| compound | symmetry | case | functional | difference between the highest and lowest coefficients of linear thermal expansion along the lattice axes over 300–1200 K, from molecular dynamics with a universal machine-learning interatomic potential [ppm/°C] |
|---|---|---|---|---|
| Ba5Pd4As4 | Immm | temperature: 1200 | PET-MAD | 8.3 |